Calculated properties

1. rhombohedral ordered Mg0.4Cd0.6Se0.6Te0.4 (space group R3m, #160), uniaxial strain ε = -2.4% along [0001]: DFT-HSE06 volume 30 Å³ per atom